Simulation summary

PET-OMat-S (machine-learned potential) gives tetragonal PtPd2Ga [P4/mmm] (remark: without LO-TO splitting) a top zone-centre optical mode of 211 cm-1.
PET-OMat-S (machine-learned potential) gives Mn2Mo3Pt2Ni3 [P4/mmm] a single-crystal elastic constant C44 of 124.2 GPa, a ν (Hill average) of 0.311, a longitudinal wave speed cL in a polycrystal of 5.153 km s⁻¹, a transverse sound velocity vt of the polycrystalline aggregate of 2.697 km s⁻¹ and an elastic Debye temperature θD of 375.1 K.
SevenNet-l3i5 (machine-learned potential) predicts that cubic LiMn3C [Pm-3m] has a bulk modulus K of 183 GPa.
HSE predicts that hexagonal GaBN2 [P-6m2] has a calculated Eg of 2.5 eV.
r²SCAN predicts that rhombohedral LaAg4Al3 [R-3m] has a volume of 20 Å3/atom.
PET-OMat-S (machine-learned potential) predicts that monoclinic Au2Ni2In2BiSb [Pm] has a heat of formation of -0.1 eV/atom.
rVV10 predicts that trigonal ZrTeSe [P-3m1] has a density of states N(E) averaged over approximately EF ± 0.4 eV of 0.306 states/eV per atom, a shear modulus (VRH average) of 20.00 GPa, a Young's modulus (Voigt–Reuss–Hill average) of 49.61 GPa, a single-crystal elastic constant C11 of 85.01 GPa, a single-crystal elastic constant C12 of 20.15 GPa and a single-crystal elastic constant C13 of 12.91 GPa.
r²SCAN predicts that Zn3Sn2Se5 [I4/mmm] has a volume of 22 Å3/atom.
PET-OMat-S (machine-learned potential) gives trigonal Ga3AlNAs3 [P3m1] a bulk modulus K of 70 GPa.
PET-MAD-S 1.6 (machine-learned potential) gives orthorhombic PdSiSe [Pca2_1] (remark: without LO-TO splitting) a top zone-centre optical mode of 364 cm-1.
PET-OMat-S (machine-learned potential) predicts that triclinic UNi2P2O10 [P-1] (remark: without LO-TO splitting) has a top zone-centre optical mode of 1054 cm-1.
r²SCAN gives tetragonal Au5Ag4 [I4/mmm] a volume of 17 Å3/atom.